Formula; Space group; Case; Theory; Remark; Result
Mg3Sc2; R-3m; -; SevenNet-l3i5 (machine-learned potential); -; lowest optical-branch frequency at the BZ center (negative for an imaginary mode) 69.06 cm^-1
full-Heusler AlFe₂Ta; Fm3̄m; -; LC-ωPBE; -; theoretical lowest direct bandgap 6.549 eV
hexagonal SnInZn₆; P6̄m2; -; AM05; -; formation energy 0.1 eV/atom
TiTa2Mo3; Cmm2; -; HSE12s; -; near-Fermi-level density of states (DOS, window half-width ≈ 0.2 eV) 0.837 states/eV per atom
monoclinic TaScSrBaO₆; Cm; -; r²SCAN; -; mean Ta-site bond distance (CN = 6) 1.992 angstrom
monoclinic Zn₂Mg₂Se₃Te; Cm; -; HSE; -; theoretical Eg 2.4 eV
tetragonal Cu₄Ca₄SbAs₃; I4mm; 10 GPa; PET-OMat-S (machine-learned potential); -; lowest optical-branch frequency at the BZ center (negative for an imaginary mode) 70.20 cm^-1
tetragonal Ni₂AgAu₃; P4/mmm; -; r²SCAN; without LO-TO splitting; highest Γ-point phonon frequency 214 cm^-1
tetragonal RbCsTeF₄Br₂; I4̄m2; -; GGA-PBEsol; -; "mean high-frequency relative permittivity 2.883; mean long-wavelength refractive index 1.698; Δn (ne − no) 0.426"
tetragonal ReV₇; I4/mmm; -; HSE; -; lowest optical-branch frequency at the BZ center (negative for an imaginary mode) 129.4 cm^-1
monoclinic Au₂Rb₂Cs₂HCl; P2/m; -; HSE; -; V/N 42 A^3/atom
cubic ordered Hf₀.₅Ti₀.₅Ru; Fm3̄m; (001)-plane biaxial strain: +2.4%, cell clamped out of plane; rSCAN; -; near-Fermi-level density of states (DOS, window half-width ≈ 0.2 eV) 0.197 states/eV per atom